Crystal & Space group & Case & Theory & Remark & ΔE$_{f}$ [eV] \\
\hline
Al1 As7 Ga6 & Cm & neutral gallium monovacancy (V$_\text{Ga}$) (site 2 of 6), 42 atoms per supercell, pure elements as reference & SevenNet-l3i5+D3(BJ) (machine-learned potential) & - & 2.32 \\
ordered Ag$_{2}$S$_{0.5}$Se$_{0.5}$ & Amm2 & neutral silver-on-selenium antisite defect (Ag$_\text{Se}$), 24 atoms per supercell, pure elements as reference & rSCAN & doubtful: it includes the strain energy of another functional's geometry & 2.39 \\
S1 Se1 Zr1 & - & neutral sulfur monovacancy (V$_\text{S}$) in a sheet, 36 atoms per supercell, pure elements as reference & GGA-PBEsol & - & 2.74 \\
AgPdAl2 & Fm-3m & neutral Ag vacancy, 32-atom cell, from the pure elements & PET-MAD-S 1.6 (machine-learned potential) & - & -0.40 \\
zirconium silicon sulfide & P4/nmm & neutral sulfur monovacancy (V$_\text{S}$), 24 atoms per supercell, pure elements as reference & PET-OMat-S (machine-learned potential) & - & 3.41 \\
Sn3Ge5 & R3m & neutral F interstitial, 32-atom cell, Ge-rich & LDA & doubtful: it includes the strain energy of another functional's geometry & -2.61 \\
InGaAlSb3 & P1 & neutral Ga-on-In antisite (site 1 of 2), 24-atom cell, from the pure elements & PET-OMAD-S (machine-learned potential) & - & -0.07 \\
monoclinic gallium(III) selenide & - & neutral interstitial gallium (Ga$_\text{i}$), 30-atom supercell, Se-rich conditions & LDA & doubtful: it includes the strain energy of another functional's geometry & 2.86 \\
MgO2 & Pa-3 & neutral Mg vacancy, 24-atom cell, Mg-rich & revTPSS & doubtful: it includes the strain energy of another functional's geometry & 8.36 \\
tantalum disulfide & - & neutral sulfur monovacancy (V$_\text{S}$) in a sheet, 36-atom supercell, S-rich conditions & optB88-vdW & doubtful: it includes the strain energy of another functional's geometry & 2.34 \\
N2 Se1 Th2 & I4/mmm & neutral thorium monovacancy (V$_\text{Th}$), 25 atoms per supercell, pure elements as reference & MACE-MPA-0+D3(BJ) (machine-learned potential) & - & 10.79 \\
pyrite-type copper diselenide & - & neutral selenium monovacancy (V$_\text{Se}$), 24-atom supercell, Se-rich conditions & GGA-PBE & doubtful: it includes the strain energy of another functional's geometry & 0.51 \\